Relaxed structures from a DFT study of a Si dangling bond (backed by two Si and one O) near the interface of HfO2 on Si(001)

They can include metastable forms and reference structures, such as a clean host or a free molecule. Learned potentials proposed many of the starting structures, and made any amorphous part.

A reaction's end (ClH4Hf39O90Si104, net moment 1 μB), relaxed in r2SCAN under constraints:
238
Lattice="10.8885 0 0 0 10.8885 0 -0.3885 -0.5417 31.6355" pbc="T T T"
O 1.296 9.34 0.235
O 1.137 4.096 0.276
Si 7.62 8.392 0.399
Si 0.116 10.491 0.416
Si 5.379 10.744 0.43
Si 2.371 3.044 0.55
Si 10.848 5.168 0.637
Si 5.965 4.904 0.703
Si 7.545 3.121 0.754
H 3.583 5.272 0.763
Si 2.309 8.33 0.979
Si 1.208 1.308 1.706
Si 9.3 9.477 1.721
Si 3.928 4.196 1.842
Si 6.542 1.343 1.876
Si 6.677 6.787 1.89
Si 9.322 4.038 1.979
Si 1.09 6.698 2.032
Si 3.957 9.592 1.957
Si 8 -0.022 3.148
Si 2.535 0.064 3.234
Si 10.732 2.608 3.191
Si 5.268 8.116 3.247
Si 10.602 8.16 3.236
Si 5.229 2.689 3.289
Si 2.565 5.418 3.335
Si 8.04 5.492 3.313
Si 1.147 9.533 4.548
Si 9.341 1.31 4.569
Si 1.178 4.008 4.595
Si 6.62 4.085 4.593
Si 6.65 9.51 4.553
Si 3.874 1.369 4.655
Si 3.891 6.81 4.651
Si 9.361 6.815 4.69
Si 5.277 -0.028 5.932
Si 7.99 2.701 5.925
Si 2.507 8.18 5.947
Si 10.688 -0.027 5.951
Si 2.525 2.711 6.008
Si 5.259 5.43 5.977
Si 10.74 5.409 5.963
Si 7.972 8.179 5.981
Si 1.157 1.334 7.319
Si 6.63 1.339 7.305
Si 3.899 4.074 7.35
Si 9.352 4.059 7.294
Si 1.192 6.784 7.332
Si 6.621 6.804 7.319
Si 3.9 9.516 7.294
Si 9.343 9.515 7.343
Si 2.543 -0.016 8.646
Si 8.002 5.437 8.638
Si 7.98 -0.012 8.695
Si 5.272 2.696 8.682
Si 10.704 2.711 8.668
Si 2.55 5.437 8.714
Si 5.243 8.149 8.664
Si 10.702 8.139 8.687
Si 3.879 1.333 10.028
Si 9.355 1.363 10.034
Si 6.652 4.092 9.999
Si 9.345 6.765 10.044
Si 1.206 9.51 10.011
Si 6.592 9.503 10.038
Si 1.172 4.056 10.054
Si 3.927 6.793 10.063
Si -0.136 0.004 11.355
Si 5.22 -0.024 11.396
Si 2.536 2.689 11.412
Si 8.013 2.762 11.364
Si 5.299 5.41 11.397
Si 10.714 5.421 11.422
Si 7.937 8.101 11.377
Si 2.556 8.164 11.389
Si 6.576 1.44 12.639
Si 9.349 9.506 12.6
Si 3.931 4.046 12.741
Si 1.236 6.78 12.742
Si 1.188 1.336 12.809
Si 9.36 4.071 12.811
Si 6.619 6.74 12.824
Si 3.878 9.498 12.806
Si 7.985 0.06 13.818
Si 10.684 8.159 13.971
Si 5.268 2.708 14.145
Si 2.643 5.427 14.11
Si 2.54 -0.017 14.205
Si -0.131 2.739 14.184
Si 7.993 5.381 14.22
Si 5.215 8.097 14.157
Si 6.684 9.606 15.159
Si 9.235 1.333 15.314
Si 9.469 6.774 15.424
Si 1.12 9.429 15.438
Si 1.31 4.103 15.528
Si 3.961 1.315 15.573
Si 6.594 4.032 15.618
Si 3.921 6.737 15.653
Si 8.112 8.352 16.438
Si 10.328 -0.277 16.559
Si 0.34 5.878 16.729
Si 1.982 7.632 16.672
Si 5.552 -0.004 16.753
Si 7.679 2.303 16.803
Si 2.912 2.974 16.897
Si 5.143 5.215 17.111
O 9.182 9.494 17.198
O 6.631 1.118 17.34
O 6.972 7.655 17.322
O 4.029 4.031 17.577
O 10.591 0.436 18.019
H 8.38 2.85 17.99
O 5 9.894 17.956
H 2.157 8.066 18.076
O -0.007 5.428 18.24
O 2.352 2.332 18.29
O 5.737 5.766 18.535
Hf 5.975 8.01 19.033
Hf 9.234 10.233 19.304
O 7.724 8.985 19.392
Hf 0.997 1.404 19.461
O 1.672 10.299 19.53
O 3.908 7.892 19.572
Hf 3.674 10.002 19.695
O 10.576 2.848 19.776
O 8.579 6.157 19.835
O 8.092 0.906 19.86
O 4.328 1.067 19.916
O 5.976 3.02 20.007
Hf 10.117 4.868 19.978
Hf 3.943 3.176 20.197
O 10.122 8.744 20.298
Hf 6.832 4.965 20.429
O 2.486 4.566 20.482
O 8.505 3.784 20.65
O 5.496 9.731 20.602
Hf 6.25 0.904 20.741
O 6.521 7.14 20.741
O 10.49 0.382 20.777
O 4.821 5.063 21.044
O 2.093 1.977 21.063
Hf 3.343 6.619 21.134
Hf 8.39 7.853 21.164
Hf 9.216 2.016 21.368
O 0.36 5.287 21.545
Hf 0.865 9.584 21.469
O 1.531 7.653 21.574
O 2.958 10.076 21.623
O 7.64 9.898 21.866
O 7.312 1.947 22.147
O 4.06 2.886 22.233
Hf 1.675 3.822 22.287
O 4.429 7.676 22.319
O 9.154 6.36 22.407
O -0.217 2.837 22.546
O 6.909 4.977 22.474
O 5.257 0.477 22.619
Hf 3.21 0.879 22.729
Hf 5.711 9.119 22.734
O 10.2 8.747 22.849
O 3.052 5.44 22.936
Hf 0.178 6.774 23
O 1.081 -0.236 23.247
Hf 5.038 4.535 23.217
O 7.428 7.973 23.238
O 9.223 0.785 23.376
O 2.049 2.266 23.673
Hf 8.632 9.766 23.703
Hf 7.849 6.017 24.007
Hf 0.216 1.49 24.072
Hf 6.793 1.499 24.053
O 0.885 5.049 24.057
O 1.654 7.734 24.342
O 6.073 3.279 24.356
O 6.677 10.363 24.414
O 3.311 -0.243 24.467
O 5.729 6.007 24.51
O 4.971 8.602 24.736
O 9.95 6.662 24.831
Hf 2.644 6.001 24.96
O 3.689 4.236 25.106
O 8.574 4.427 25.188
Hf 1.666 9.587 25.245
O 5.117 1.376 25.538
O 0.269 2.866 25.526
O 8.008 1.502 25.732
O 8.88 9.612 25.686
O 0.721 0.402 25.775
Hf 10.54 4.808 25.761
O 7.661 7.043 25.832
Hf 4.808 10.302 25.859
Hf 5.683 7.278 26.084
Hf 4.353 2.98 26.446
O 1.428 5.676 26.543
O 3.672 6.859 26.503
Hf 9.422 7.766 26.559
O 0.346 8.728 26.723
O 3.071 9.516 26.747
Hf 7.806 3.279 26.793
O 5.947 4.154 26.874
O 6.282 9.227 27.002
Hf 8.014 -0.13 27.273
Hf 0.47 1.815 27.348
O 9.781 3.368 27.33
O 2.486 2.662 27.353
O 9.9 5.983 27.5
O 4.518 0.349 27.895
O 9.825 0.475 27.853
O 7.111 1.702 27.984
O 6.141 6.723 28.098
Hf 2.365 6.628 28.157
O 8.882 8.871 28.212
O 1.433 0.222 28.533
O 3.702 5.184 28.565
O 7.847 4.314 28.701
Hf -0.054 9.714 28.671
O 4.738 2.917 28.756
Hf 5.876 4.865 28.836
Hf 3.142 9.935 28.752
Hf 10.069 4.598 29.001
O 1.675 8.476 28.968
O 0.502 2.937 29.099
O 1.191 5.309 29.134
Hf 6.474 8.487 29.127
O 6.981 -0.429 29.176
Hf 2.482 3.582 29.166
O 4.508 8.567 29.151
Hf 5.657 1.156 29.255
O 7.506 7.373 30.517
O 10.225 10.212 30.516
O 4.466 0.014 30.662
O 2.744 2.39 30.754
O 5.502 4.727 30.771
H 7.401 2.221 30.927
O 9.764 5.107 30.905
Cl 3.228 6.697 30.974
O 6.096 9.043 31.62

A reaction's end (ClH4Hf39O90Si104, net moment 1 μB), relaxed in r2SCAN:
238
Lattice="10.8885 0 0 0 10.8885 0 -0.3885 -0.5417 31.6355" pbc="T T T"
O 1.19 4.169 0.242
O 1.314 9.305 0.219
Si 7.58 8.363 0.362
Si 0.146 10.468 0.432
Si 5.297 10.683 0.416
Si 2.39 3.076 0.531
Si 7.424 3.154 0.747
Si 5.821 4.948 0.727
Si 10.852 5.183 0.655
Si 2.32 8.282 0.987
Si 1.218 1.323 1.69
Si 9.275 9.468 1.683
Si 6.49 1.312 1.833
Si 9.284 4.025 1.927
Si 3.952 4.104 1.922
Si 6.658 6.788 1.893
Si 3.917 9.581 2.002
Si 1.051 6.716 2.075
Si 7.979 -0.029 3.112
Si 2.512 0.078 3.25
Si 10.706 2.609 3.156
Si 10.547 8.164 3.248
Si 5.183 2.651 3.282
Si 2.571 5.425 3.303
Si 8.027 5.48 3.297
Si 5.27 8.121 3.262
Si 9.326 1.303 4.545
Si 1.117 9.532 4.546
Si 1.171 4.008 4.562
Si 6.605 4.059 4.573
Si 3.89 6.802 4.649
Si 6.65 9.515 4.557
Si 3.857 1.35 4.686
Si 9.332 6.803 4.7
Si 5.272 -0.037 5.939
Si 10.665 -0.026 5.944
Si 7.985 2.689 5.911
Si 10.737 5.404 5.944
Si 2.494 8.173 5.932
Si 2.504 2.712 6.001
Si 5.253 5.415 5.965
Si 7.956 8.173 5.985
Si 1.139 1.332 7.315
Si 6.626 1.335 7.305
Si 9.349 4.05 7.28
Si 3.888 4.07 7.345
Si 1.184 6.778 7.324
Si 6.607 6.794 7.318
Si 3.89 9.503 7.29
Si 9.332 9.51 7.343
Si 2.535 -0.021 8.632
Si 8.002 5.432 8.624
Si 7.973 -0.015 8.692
Si 5.263 2.691 8.671
Si 10.69 2.707 8.663
Si 2.543 5.436 8.706
Si 5.231 8.138 8.66
Si 10.698 8.134 8.676
Si 3.873 1.325 10.019
Si 9.347 1.357 10.035
Si 1.165 4.052 10.046
Si 6.648 4.088 9.989
Si 9.344 6.758 10.036
Si 1.202 9.504 10.005
Si 6.584 9.496 10.032
Si 3.919 6.786 10.064
Si -0.14 -0.001 11.345
Si 5.214 -0.027 11.386
Si 2.533 2.683 11.398
Si 8.007 2.759 11.357
Si 5.298 5.403 11.386
Si 10.715 5.419 11.414
Si 7.936 8.094 11.363
Si 2.552 8.159 11.383
Si 6.57 1.435 12.634
Si 9.348 9.497 12.592
Si 3.933 4.033 12.732
Si 1.241 6.77 12.742
Si 1.187 1.331 12.8
Si 9.362 4.067 12.804
Si 6.621 6.734 12.813
Si 3.877 9.494 12.802
Si 7.986 0.055 13.799
Si 10.685 8.152 13.952
Si 5.264 2.699 14.136
Si 2.651 5.415 14.1
Si 5.219 8.09 14.144
Si 2.539 -0.019 14.195
Si -0.126 2.735 14.175
Si 7.996 5.379 14.208
Si 6.685 9.605 15.147
Si 9.234 1.328 15.299
Si 9.477 6.771 15.412
Si 1.117 9.425 15.422
Si 1.318 4.099 15.53
Si 3.962 1.307 15.577
Si 6.595 4.025 15.606
Si 3.928 6.727 15.646
Si 8.126 8.355 16.415
Si 10.332 -0.275 16.541
Si 5.563 -0.01 16.745
Si 0.348 5.88 16.717
Si 1.988 7.631 16.653
Si 7.68 2.296 16.784
Si 2.927 2.977 16.9
Si 5.157 5.208 17.104
O 9.186 9.499 17.203
O 6.637 1.112 17.349
O 7.003 7.656 17.329
O 4.05 4.023 17.612
O 10.607 0.436 18.015
H 8.382 2.847 17.972
O 5.023 9.889 17.972
H 2.171 8.075 18.056
O -0.002 5.433 18.239
O 2.384 2.349 18.322
O 5.759 5.763 18.537
Hf 5.991 8.008 19.01
Hf 9.243 10.233 19.29
Hf 1.002 1.401 19.444
O 7.73 8.988 19.408
O 1.687 10.304 19.543
O 3.924 7.894 19.583
Hf 3.69 9.998 19.689
O 10.595 2.852 19.794
O 8.101 0.904 19.873
O 4.327 1.069 19.931
O 8.594 6.162 19.851
O 5.977 3.019 20.012
Hf 10.137 4.873 19.968
Hf 3.94 3.176 20.15
O 10.13 8.755 20.308
Hf 6.837 4.969 20.413
O 2.498 4.572 20.482
O 8.513 3.785 20.631
O 5.502 9.747 20.623
Hf 6.255 0.923 20.737
O 6.528 7.142 20.741
O 10.5 0.389 20.779
O 4.833 5.069 21.049
O 2.094 1.98 21.069
Hf 3.36 6.626 21.131
Hf 8.395 7.852 21.154
Hf 9.226 2.024 21.361
Hf 0.874 9.597 21.468
O 0.374 5.287 21.557
O 1.542 7.66 21.582
O 2.964 10.081 21.632
O 7.652 9.899 21.883
O 7.317 1.959 22.156
O 4.068 2.891 22.222
Hf 1.691 3.816 22.27
O 4.439 7.676 22.331
O 9.176 6.365 22.417
O 6.926 4.946 22.479
O 5.265 0.49 22.636
O -0.209 2.845 22.556
Hf 3.216 0.889 22.717
Hf 5.725 9.121 22.726
O 3.061 5.441 22.94
O 10.223 8.752 22.872
Hf 0.197 6.784 22.999
Hf 5.044 4.527 23.202
O 7.439 7.964 23.24
O 1.081 -0.217 23.257
O 9.231 0.791 23.393
O 2.064 2.273 23.684
Hf 8.644 9.77 23.701
Hf 6.778 1.473 24.041
Hf 7.871 6.011 23.989
Hf 0.225 1.51 24.077
O 0.898 5.061 24.09
O 6.038 3.254 24.42
O 1.677 7.739 24.356
O 6.695 10.35 24.415
O 3.311 -0.249 24.476
O 5.767 5.991 24.502
O 4.993 8.599 24.744
O 9.986 6.67 24.852
Hf 2.635 5.994 24.957
O 3.694 4.248 25.089
O 8.601 4.428 25.194
Hf 1.657 9.606 25.24
O 0.287 2.895 25.548
O 5.129 1.325 25.56
O 7.992 1.489 25.738
O 8.872 9.621 25.704
O 0.718 0.428 25.792
Hf 10.565 4.836 25.789
O 7.702 7.042 25.828
Hf 4.775 10.268 25.882
Hf 5.74 7.271 26.06
Hf 4.397 2.978 26.379
O 3.73 6.867 26.458
O 1.479 5.703 26.63
Hf 9.448 7.799 26.559
Hf 7.79 3.251 26.74
O 0.368 8.739 26.724
O 3.032 9.517 26.779
O 5.95 4.16 26.899
O 6.253 9.198 27.047
Hf 8.015 -0.155 27.307
Hf 0.471 1.846 27.346
O 2.545 2.66 27.331
O 9.728 3.339 27.341
O 9.885 5.989 27.515
O 4.523 0.321 27.936
O 9.815 0.521 27.87
O 7.097 1.686 28.004
O 6.143 6.713 28.092
Hf 2.552 6.845 28.109
O 8.928 8.913 28.211
O 1.434 0.275 28.547
O 3.69 5.274 28.647
O 7.843 4.311 28.744
Hf -0.07 9.747 28.693
O 4.734 2.933 28.771
Hf 3.104 10.007 28.823
Hf 5.866 4.87 28.868
O 0.569 3.138 29.005
Hf 9.91 4.622 28.982
O 4.259 8.334 29.012
O 1.632 8.532 29.02
Hf 2.567 3.595 29.123
O 6.927 -0.477 29.201
Hf 6.282 8.463 29.161
Hf 5.674 1.156 29.282
O 1.182 5.568 29.254
H 1.18 5.899 30.163
O 7.429 7.352 30.457
O 10.252 10.231 30.531
O 4.362 -0.128 30.587
O 2.751 2.414 30.714
O 5.424 4.792 30.78
H 7.231 2.277 30.89
O 9.832 5.165 30.893
Cl 3.108 6.622 31.263
O 5.98 8.96 31.531

A reaction's end (ClH4Hf39O90Si104, net moment 1 μB), relaxed in r2SCAN:
238
Lattice="10.8885 0 0 0 10.8885 0 -0.3885 -0.5417 31.6355" pbc="T T T"
O 1.275 9.504 0.237
O 1.078 4.02 0.33
Si 7.621 8.38 0.395
Si 0.058 10.583 0.42
Si 5.349 10.707 0.427
Si 2.36 3.02 0.562
Si 10.861 5.185 0.652
Si 2.323 8.345 0.711
Si 7.513 3.152 0.753
Si 5.904 4.906 0.842
Si 1.188 1.329 1.746
Si 9.282 9.495 1.713
Si 6.518 1.339 1.848
Si 3.966 4.071 1.922
Si 1.117 6.789 1.949
Si 6.697 6.802 1.935
Si 3.917 9.531 1.902
Si 9.306 4.066 1.976
Si 7.983 -0.01 3.132
Si 2.527 0.019 3.207
Si 10.713 2.636 3.197
Si 2.578 5.462 3.241
Si 5.256 8.134 3.242
Si 10.595 8.154 3.208
Si 5.197 2.644 3.303
Si 8.035 5.48 3.347
Si 1.196 4.05 4.545
Si 1.135 9.515 4.532
Si 6.642 9.522 4.545
Si 9.334 1.313 4.561
Si 6.604 4.057 4.597
Si 3.89 6.803 4.626
Si 3.85 1.319 4.655
Si 9.366 6.826 4.688
Si 5.269 -0.039 5.939
Si 10.686 -0.032 5.934
Si 7.988 2.692 5.929
Si 10.753 5.418 5.946
Si 2.501 8.167 5.931
Si 2.517 2.718 5.971
Si 5.25 5.422 5.965
Si 7.966 8.184 5.971
Si 1.152 1.342 7.295
Si 6.623 1.333 7.306
Si 3.89 4.067 7.337
Si 9.36 4.06 7.276
Si 1.194 6.783 7.329
Si 6.616 6.802 7.303
Si 3.893 9.5 7.287
Si 9.34 9.516 7.333
Si 2.538 -0.014 8.627
Si 8.005 5.436 8.621
Si 7.978 -0.017 8.691
Si 5.265 2.695 8.674
Si 10.702 2.709 8.657
Si 2.547 5.43 8.708
Si 5.239 8.139 8.659
Si 10.701 8.141 8.678
Si 3.875 1.328 10.018
Si 9.354 1.361 10.025
Si 1.17 4.05 10.047
Si 6.653 4.09 9.985
Si 9.344 6.763 10.033
Si 1.205 9.512 10
Si 6.59 9.495 10.03
Si 3.926 6.785 10.057
Si -0.137 0.002 11.347
Si 5.218 -0.029 11.387
Si 2.535 2.683 11.405
Si 8.011 2.76 11.355
Si 5.301 5.404 11.389
Si 10.713 5.417 11.413
Si 7.936 8.095 11.37
Si 2.555 8.162 11.378
Si 6.576 1.434 12.631
Si 9.349 9.501 12.592
Si 3.933 4.038 12.733
Si 1.236 6.776 12.732
Si 1.188 1.331 12.804
Si 9.36 4.066 12.803
Si 6.619 6.734 12.817
Si 3.878 9.493 12.799
Si 7.984 0.055 13.813
Si 10.685 8.155 13.962
Si 5.268 2.7 14.139
Si 2.644 5.421 14.101
Si 2.54 -0.023 14.199
Si -0.131 2.734 14.178
Si 7.993 5.376 14.214
Si 5.216 8.092 14.15
Si 6.685 9.6 15.155
Si 9.237 1.327 15.309
Si 9.471 6.769 15.415
Si 1.121 9.423 15.431
Si 1.313 4.095 15.522
Si 3.963 1.306 15.571
Si 6.595 4.024 15.612
Si 3.922 6.731 15.646
Si 8.119 8.347 16.431
Si 10.332 -0.282 16.555
Si 0.343 5.871 16.719
Si 1.983 7.626 16.666
Si 5.555 -0.013 16.752
Si 7.68 2.295 16.799
Si 2.915 2.966 16.895
Si 5.145 5.206 17.104
O 9.186 9.489 17.198
O 6.633 1.11 17.34
O 6.984 7.65 17.322
O 4.033 4.022 17.576
O 10.6 0.428 18.018
H 8.38 2.843 17.987
O 5.007 9.886 17.961
H 2.157 8.059 18.071
O -0.007 5.418 18.229
O 2.361 2.323 18.293
O 5.742 5.759 18.528
Hf 5.979 8.002 19.024
Hf 9.242 10.225 19.302
O 7.724 8.983 19.398
Hf 1.004 1.394 19.46
O 1.677 10.289 19.541
O 3.914 7.883 19.57
Hf 3.679 9.993 19.7
O 10.588 2.839 19.786
O 8.581 6.15 19.833
O 8.099 0.895 19.863
O 4.336 1.054 19.918
O 5.983 3.007 20.005
Hf 10.119 4.86 19.966
Hf 3.951 3.161 20.194
O 10.122 8.739 20.305
Hf 6.836 4.955 20.418
O 2.492 4.551 20.476
O 8.51 3.773 20.641
O 5.496 9.721 20.612
Hf 6.259 0.888 20.745
O 6.521 7.13 20.734
O 10.495 0.375 20.78
O 4.828 5.049 21.038
O 2.098 1.964 21.067
Hf 3.352 6.608 21.126
Hf 8.385 7.847 21.16
Hf 9.223 2.008 21.371
O 0.361 5.281 21.532
Hf 0.869 9.58 21.479
O 1.537 7.645 21.57
O 2.964 10.069 21.634
O 7.632 9.903 21.88
O 7.319 1.935 22.148
O 4.074 2.867 22.232
Hf 1.67 3.81 22.274
O 4.429 7.662 22.322
O 9.156 6.357 22.4
O 6.919 4.967 22.465
O 5.26 0.468 22.634
O -0.218 2.828 22.56
Hf 3.209 0.871 22.741
Hf 5.707 9.112 22.74
O 3.065 5.415 22.92
O 10.203 8.746 22.856
Hf 0.178 6.77 22.989
Hf 5.055 4.513 23.208
O 7.427 7.965 23.232
O 1.087 -0.232 23.257
O 9.229 0.776 23.391
O 2.052 2.266 23.675
Hf 8.633 9.759 23.71
Hf 6.79 1.481 24.048
O 0.888 5.042 24.035
Hf 7.858 6.008 24
Hf 0.225 1.485 24.093
O 1.662 7.737 24.33
O 6.102 3.269 24.352
O 6.678 10.353 24.437
O 3.309 -0.241 24.494
O 5.736 5.996 24.499
O 4.968 8.611 24.736
O 9.954 6.653 24.82
Hf 2.658 5.999 24.914
O 3.696 4.218 25.106
O 8.581 4.409 25.183
Hf 1.674 9.574 25.276
O 5.105 1.386 25.569
O 0.303 2.862 25.556
O 8.011 1.48 25.735
O 8.883 9.604 25.698
O 0.74 0.399 25.798
Hf 10.547 4.8 25.752
O 7.669 7.047 25.818
Hf 4.8 10.303 25.881
Hf 5.693 7.282 26.063
Hf 4.321 2.98 26.469
O 1.429 5.707 26.484
O 3.691 6.847 26.454
Hf 9.436 7.758 26.558
O 0.368 8.703 26.739
Hf 7.821 3.235 26.77
O 3.078 9.49 26.786
O 5.952 4.133 26.872
O 6.248 9.207 27.036
Hf 8.029 -0.163 27.303
O 9.771 3.338 27.34
Hf 0.496 1.809 27.383
O 2.504 2.685 27.424
O 9.87 5.958 27.466
O 4.503 0.335 27.931
O 9.838 0.464 27.862
O 7.11 1.67 27.993
Hf 2.371 6.652 28.077
O 6.154 6.711 28.078
O 8.906 8.866 28.215
O 1.443 0.19 28.562
O 3.72 5.232 28.562
O 7.837 4.298 28.72
Hf -0.063 9.702 28.722
Hf 5.915 4.853 28.772
Hf 3.141 9.912 28.818
O 4.789 2.949 28.859
Hf 10.072 4.598 28.995
O 1.148 5.346 29.006
O 1.664 8.438 29.012
O 0.502 2.955 29.127
O 6.962 -0.47 29.197
O 4.41 8.412 29.211
Hf 6.392 8.462 29.164
Hf 5.66 1.14 29.275
Hf 2.459 3.644 29.258
O 7.473 7.337 30.507
O 10.149 10.287 30.514
O 4.43 -0.062 30.627
O 2.689 2.316 30.749
O 5.43 4.913 30.844
H 4.506 5.342 30.833
H 7.343 2.306 30.907
O 9.796 5.1 30.895
Cl 2.794 5.473 31.298
O 6.068 9.004 31.587

A reaction's end (ClH4Hf39O90Si104, net moment 1 μB), relaxed in r2SCAN:
238
Lattice="10.8885 0 0 0 10.8885 0 -0.3885 -0.5417 31.6355" pbc="T T T"
O 1.358 9.317 0.207
O 1.214 4.16 0.294
Si 7.688 8.414 0.393
Si 0.182 10.465 0.415
Si 5.387 10.719 0.431
Si 2.424 3.077 0.542
Si 10.875 5.184 0.65
Si 5.864 4.906 0.74
Si 7.491 3.14 0.775
Si 2.36 8.259 0.926
Si 1.253 1.317 1.684
Si 9.345 9.489 1.733
Si 6.549 1.322 1.882
Si 3.99 4.094 1.942
Si 6.706 6.79 1.853
Si 3.963 9.56 1.95
Si 9.328 4.026 1.951
Si 1.086 6.725 2.057
Si 8.028 -0.021 3.148
Si 2.557 0.05 3.221
Si 10.748 2.601 3.163
Si 5.31 8.115 3.232
Si 5.222 2.651 3.308
Si 2.599 5.43 3.297
Si 8.052 5.481 3.292
Si 10.603 8.16 3.266
Si 1.166 9.53 4.548
Si 9.37 1.31 4.564
Si 1.206 4.008 4.558
Si 6.637 4.067 4.582
Si 3.927 6.807 4.632
Si 6.68 9.504 4.551
Si 3.883 1.33 4.673
Si 9.36 6.799 4.693
Si 5.3 -0.049 5.938
Si 8.014 2.695 5.92
Si 10.762 5.397 5.944
Si 2.532 8.169 5.934
Si 10.707 -0.032 5.95
Si 2.533 2.702 5.993
Si 5.278 5.417 5.966
Si 7.983 8.167 5.986
Si 1.169 1.332 7.317
Si 6.65 1.331 7.301
Si 3.912 4.064 7.337
Si 9.375 4.052 7.286
Si 1.21 6.775 7.317
Si 6.631 6.793 7.318
Si 3.918 9.5 7.293
Si 9.359 9.507 7.338
Si 2.558 -0.024 8.638
Si 8.02 5.428 8.631
Si 7.995 -0.022 8.693
Si 5.285 2.687 8.672
Si 10.715 2.704 8.668
Si 2.562 5.426 8.704
Si 5.255 8.135 8.667
Si 10.72 8.13 8.677
Si 3.892 1.324 10.021
Si 9.366 1.354 10.032
Si 1.184 4.048 10.05
Si 6.665 4.083 9.991
Si 9.36 6.758 10.037
Si 1.219 9.502 10.004
Si 6.605 9.493 10.035
Si 3.936 6.78 10.06
Si -0.125 -0.006 11.35
Si 5.23 -0.034 11.392
Si 2.548 2.679 11.406
Si 8.022 2.753 11.361
Si 5.31 5.398 11.391
Si 10.725 5.413 11.418
Si 7.949 8.091 11.372
Si 2.565 8.154 11.385
Si 6.583 1.431 12.637
Si 9.358 9.497 12.596
Si 3.941 4.035 12.737
Si 1.243 6.773 12.739
Si 1.198 1.326 12.804
Si 9.369 4.062 12.806
Si 6.628 6.73 12.818
Si 3.886 9.489 12.802
Si 7.991 0.049 13.815
Si 10.691 8.15 13.968
Si 5.274 2.697 14.143
Si 2.65 5.417 14.105
Si 2.546 -0.028 14.203
Si -0.123 2.728 14.178
Si 8 5.371 14.216
Si 5.222 8.086 14.151
Si 6.687 9.596 15.155
Si 9.241 1.323 15.309
Si 9.472 6.767 15.42
Si 1.124 9.421 15.437
Si 1.315 4.094 15.523
Si 3.966 1.306 15.572
Si 6.599 4.023 15.616
Si 3.925 6.728 15.648
Si 8.114 8.342 16.436
Si 10.329 10.602 16.558
Si 0.343 5.868 16.723
Si 1.986 7.621 16.668
Si 5.556 -0.014 16.751
Si 7.685 2.293 16.798
Si 2.914 2.965 16.896
Si 5.145 5.205 17.107
O 9.182 9.486 17.197
O 6.638 1.107 17.335
O 6.974 7.646 17.32
O 4.032 4.02 17.576
O 10.585 0.431 18.018
H 8.385 2.838 17.987
O 5.001 9.888 17.956
H 2.16 8.052 18.073
O -0.009 5.417 18.233
O 2.352 2.325 18.291
O 5.736 5.758 18.532
Hf 5.971 8.001 19.028
Hf 9.224 10.232 19.303
O 7.715 8.982 19.391
Hf 0.99 1.398 19.459
O 1.667 10.294 19.529
O 3.905 7.887 19.565
Hf 3.67 9.998 19.694
O 10.569 2.84 19.775
O 8.571 6.15 19.829
O 8.082 0.903 19.868
O 4.324 1.06 19.917
O 5.97 3.012 20.012
Hf 10.109 4.86 19.969
Hf 3.936 3.168 20.19
O 10.114 8.742 20.291
Hf 6.825 4.957 20.429
O 2.478 4.557 20.473
O 8.498 3.777 20.648
O 5.487 9.726 20.606
O 6.515 7.131 20.739
O 10.482 0.378 20.777
Hf 6.242 0.9 20.754
O 4.813 5.058 21.039
O 2.082 1.968 21.063
Hf 3.335 6.615 21.124
Hf 8.383 7.85 21.159
Hf 9.205 2.01 21.372
O 0.351 5.28 21.536
Hf 0.856 9.579 21.466
O 1.521 7.646 21.563
O 2.949 10.07 21.623
O 7.631 9.898 21.865
O 7.303 1.944 22.164
O 4.047 2.881 22.227
Hf 1.665 3.813 22.278
O 4.417 7.67 22.314
O 9.143 6.349 22.398
O -0.226 2.831 22.547
O 6.9 4.947 22.477
O 5.244 0.471 22.627
Hf 3.199 0.872 22.731
Hf 5.702 9.113 22.732
O 10.187 8.739 22.839
O 3.04 5.436 22.921
Hf 0.166 6.768 22.988
O 1.07 -0.243 23.25
Hf 5.021 4.528 23.21
O 7.42 7.966 23.227
O 9.216 0.779 23.384
O 2.04 2.261 23.673
Hf 8.623 9.76 23.702
O 0.874 5.045 24.047
Hf 7.842 6.009 23.999
Hf 0.207 1.486 24.076
Hf 6.786 1.491 24.075
O 1.643 7.737 24.327
O 6.004 3.254 24.383
O 6.677 10.356 24.411
O 3.3 -0.244 24.477
O 5.728 5.999 24.497
O 4.965 8.597 24.731
O 9.942 6.656 24.822
Hf 2.633 6.005 24.936
O 3.671 4.246 25.088
O 8.555 4.421 25.196
Hf 1.654 9.585 25.244
O 0.251 2.863 25.527
O 5.129 1.344 25.571
O 7.996 1.51 25.75
O 8.873 9.617 25.688
O 0.713 0.401 25.781
Hf 10.525 4.807 25.754
O 7.659 7.053 25.81
Hf 4.79 10.281 25.875
Hf 5.685 7.269 26.074
Hf 4.374 2.989 26.408
O 1.415 5.687 26.52
O 3.673 6.843 26.483
Hf 9.415 7.768 26.554
O 0.348 8.712 26.719
Hf 7.803 3.283 26.825
O 3.053 9.497 26.759
O 5.947 4.179 26.88
O 6.252 9.209 27.017
Hf 8.005 -0.14 27.291
O 2.489 2.681 27.326
O 9.778 3.374 27.344
Hf 0.469 1.819 27.351
O 9.888 5.984 27.493
O 4.5 0.328 27.917
O 9.816 0.484 27.863
O 7.108 1.7 28.009
Hf 2.345 6.656 28.108
O 6.179 6.724 28.072
O 8.891 8.888 28.2
O 1.428 0.219 28.533
O 3.693 5.252 28.622
O 4.721 2.927 28.711
O 7.832 4.321 28.726
Hf -0.068 9.712 28.673
Hf 3.124 9.931 28.769
Hf 5.859 4.879 28.852
Hf 10.082 4.611 29.006
O 1.654 8.461 28.978
O 0.519 2.948 29.099
Hf 2.498 3.6 29.138
O 1.19 5.328 29.105
O 6.938 -0.451 29.172
O 4.431 8.498 29.166
Hf 6.419 8.454 29.162
Hf 5.641 1.159 29.259
H 5.419 6.74 30.407
O 7.649 7.454 30.506
O 10.249 10.196 30.526
O 4.459 -0.012 30.664
O 2.782 2.428 30.739
O 5.421 4.631 30.779
H 7.312 2.256 30.935
O 9.794 5.111 30.911
Cl 3.047 6.55 31.203
O 6.112 9.024 31.598
